zinc telluride, Sb-on-Zn substitution, charge +1
functional: HSE06
remark: from a small supercell, whose images affect the defect strongly
on-site force constant of Sb (in any direction): 6.8 eV/Å²